Simulation summary

With optB88-vdW, we obtain for Lu3 O12 Sc3 Ta1 in No. 146 (remark: doubtful: it includes the strain energy of another functional's geometry) a ΔE_mix vs. R-3 Sc6TaO12 and R-3 Lu6TaO12 of 9.776 meV/atom. Calculations on Lu5 O12 Sc1 Ta1 in No. 1 with HSE06 (remark: doubtful: the cells may differ in a second way, such as a distortion that only some of them made, so their differences needn't come from the stated change) yield a ΔE_mix vs. R-3 Sc6TaO12 and R-3 Lu6TaO12 of 1.971 meV/atom.